[r²SCAN+U] monoclinic Ni3TeO6 (nickel orthotellurate) (P21/c): Te–O nearest-neighbor distance = 1.92 Å, Ni–O nearest-neighbor distance = 1.94 Å
[r²SCAN+rVV10] triclinic C7H14ClNO6 (P-1): H–O nearest-neighbor distance = 0.97 Å, H–N nearest-neighbor distance = 1.06 Å, C–H nearest-neighbor distance = 1.09 Å, C–O nearest-neighbor distance = 1.20 Å, C–N nearest-neighbor distance = 1.48 Å, H–Cl nearest-neighbor distance = 2.02 Å
[r2SCAN] tetragonal Sc4VRu5 (P4/mmm): V–Ru nearest-neighbor distance = 2.62 Å, Sc–Ru nearest-neighbor distance = 2.71 Å
[r²SCAN+rVV10] monoclinic Ba4GeI3 (P2/c): Ba–Ge nearest-neighbor distance = 3.17 Å, Ba–I nearest-neighbor distance = 3.48 Å
[r²SCAN+U] trigonal Cs3LiPu2Br9 (P-3m1): Li–Br nearest-neighbor distance = 2.75 Å, Pu–Br nearest-neighbor distance = 2.87 Å, Cs–Br nearest-neighbor distance = 3.97 Å
[r2SCAN] orthorhombic CuAg9 (Cmmm): Ag–Ag nearest-neighbor distance = 2.81 Å, Cu–Ag nearest-neighbor distance = 2.81 Å
[r2SCAN] monoclinic La8Ag2C (C2/m): La–C nearest-neighbor distance = 2.60 Å, La–Ag nearest-neighbor distance = 3.17 Å
[r²SCAN+rVV10] rhombohedral Sn2P2S6 (tin thiohypodiphosphate) (R-3): P–S nearest-neighbor distance = 2.03 Å, Sn–S nearest-neighbor distance = 2.90 Å